Calculated properties

AuPd (R-3m, No. 166) (+1.5% biaxial strain in the (11-20) plane) was studied in r2SCAN, where its unit cell dimension a equals 2.877 Å, its unit-cell parameter c equals 14.01 Å, its crystallographic density D_x equals 15.29 g/cc, its mean nearest-neighbour distance equals 2.812 Å, its distance from gold to the closest atom in its first coordination shell equals 2.812 Å and its longest Au–X distance (X = first-shell neighbor) equals 2.877 Å.

LuSr2AsO6 (C2/m, No. 12) was studied in HLE16, where its effective mass of electrons equals 0.59 m_0.

NbRb2Br2I4 (C2/m, No. 12) was studied in r2SCAN, where its D(E) averaged from about 0.2 eV below to about 0.2 eV above E_F equals 0.998 states/eV per atom.

PtTi2Se2Te4 (P-6m2) (on the lattice of PtMo2Se2Te4) was studied in r2SCAN+rVV10, where its mean nearest-neighbour distance equals 2.677 Å and its average Ti-site bond length (6 nearest neighbors) equals 2.746 Å.

Within vdW-DF, HgAg2GeS4 (I-42m, No. 121) is found to have an average volume per atom of 25 Å3/atom.

HfN (P63/mmc, No. 194) (-2.25% uniaxial strain along [0001], other dimensions held) was studied in LDA, where its D(E) averaged from about 0.2 eV below to about 0.2 eV above E_F equals 0.240 states/eV per atom.

SnInAg (C2/m, No. 12) (-1% uniaxial strain along [001]) was studied in r2SCAN+SOC, where its D(E) averaged from about 0.2 eV below to about 0.2 eV above E_F equals 0.438 states/eV per atom.

Zn5NiPdSr (Imm2, No. 44) was studied in PBEsol, where its enthalpy of formation equals -0.3 eV per atom.

AgGdSe2 (I41md, No. 109) (at 3 GPa) was studied in HSE06, where its maximum spin magnetic moment on a single atom equals 6.860 Bohr magnetons.

Cd3PbSe4 (Pm-3m) was studied in LDA, where its Poisson's ratio (Voigt–Reuss–Hill average) equals 0.298, its v_L (polycrystal) equals 3.924 km/s, its shear sound speed (polycrystalline) equals 2.104 km/s and its Debye temperature derived from elastic moduli equals 244.3 K.

Within PBEsol, InGa3As2Bi2 (Pmm2, No. 25) (on the lattice of InGa3As2Sb2) is found to have a D(E) averaged from about 0.2 eV below to about 0.2 eV above E_F of 0.050 states/eV per atom.

Within LDA, Ru2Ta3CN4 (P3m1, No. 156) is found to have a D(E) averaged from about 0.2 eV below to about 0.2 eV above E_F of 0.665 states/eV per atom.

CuYGeS3 (P21/m, No. 11) (on the lattice of YCuSnS3) was studied in r2SCAN, where its theoretical band gap equals 1.2 eV.

Within mBEEF, C16H24B2P2 (P-1, No. 2) is found to have a theoretical minimum direct energy gap of 4.385 eV.

AlCu4Sc5 (P4/mmm, No. 123) was studied in r2SCAN+D3(BJ)-ATM (remark: doubtful: it includes the strain energy of another functional's geometry), where its enthalpy of formation equals -0.3 eV per atom.

PdFe5 (P-3m1, No. 164) was studied in PET-OMat-S (machine-learned potential), where its enthalpy of formation equals 0.1 eV per atom.

Within r2SCAN+D3(BJ), Xe (Fm-3m) is found to have an effective mass of electrons of 0.40 m_0.

Ni2AuZn (I4/mmm) (-2.25% biaxial strain in the (001) plane) was studied in PET-OMat-S (machine-learned potential), where its average volume per atom equals 13 Å3/atom.

K2NiF4-type Ca2GeO4 (I4/mmm, No. 139) was studied in PBEsol+D3, where its effective mass of electrons equals 0.41 m_0.

Within PBE+U, Co2Na2O3F2 (C2, No. 5) is found to have a maximum spin magnetic moment on a single atom of 2.930 Bohr magnetons.

TaCuLi2Se2S2 (Fmm2, No. 42) was studied in PET-MAD-S 1.6 (machine-learned potential), where its bulk elastic modulus equals 41 GPa.

Within r2SCAN, Ga3Co4V (Cmmm, No. 65) (Cmmm order with 42% unlike pairs) is found to have a crystallographic density D_x of 8.805 g/cc, a mean nearest-neighbour distance of 2.455 Å, a unit cell dimension a of 5.708 Å, a length of lattice vector b of 11.51 Å and a unit-cell parameter c of 5.694 Å.

Zr2La2O7 (C2/m, No. 12) (+3% biaxial strain in the (001) plane, other dimensions held) was studied in PBEsol, where its effective mass of electrons equals 0.55 m_0.

Within HSE06, AuTi4Hf2Sb (Pm, No. 6) is found to have an average volume per atom of 18 Å3/atom.

MgGeAl2In2S8 (Cm, No. 8) was studied in MACE-MPA-0 (machine-learned potential), where its enthalpy of formation equals -0.8 eV per atom.

Nb2O5 (P-1, No. 2) (at 12 GPa) was studied in AK13, where its theoretical minimum direct energy gap equals 2.665 eV. In the lab, Nb2O5 (orthorhombic, Pbam) at ambient pressure shows a band gap of 3.5 eV.

Al6Si5 (R-3c, No. 167) (at 10 GPa) was studied in r2SCAN, where its hole effective mass (harmonic mean over directions) equals 0.354 m_0.

Mg3Nb2O8 (C2/m) (-2% uniaxial strain along [100]) was studied in HSE06, where its strong-absorption edge at α = 10 × 10⁴ cm⁻¹ equals 6.391 eV, its 589 nm reflectivity equals 9.927 %, its refractive index n (λ = 589 nm) equals 1.920, its imaginary refractive index (589 nm) equals 0.000, its refractive index n (λ = 193 nm) equals 2.689 and its imaginary refractive index (193 nm) equals 0.169.

Within PET-OMat-S (machine-learned potential), Nb4SrBaO12 (P2/m, No. 10) (+2.4% biaxial strain in the (100) plane) is found to have an average volume per atom of 15 Å3/atom.

Within PBEsol, Sc2In2AlN5 (R3m) is found to have a hole effective mass (harmonic mean over directions) of 0.562 m_0.

Within r2SCAN, BiIn4Ag2SbS4 (C222, No. 21) is found to have an average volume per atom of 28 Å3/atom.

Within optB88-vdW, Ga2NiFe4 (R-3m, No. 166) (+0.75% biaxial strain in the (0001) plane) is found to have a D(E) averaged from about 0.2 eV below to about 0.2 eV above E_F of 0.475 states/eV per atom, a DOS spin polarization near E_F of 7.65 % and a maximum spin magnetic moment on a single atom of 2.171 Bohr magnetons.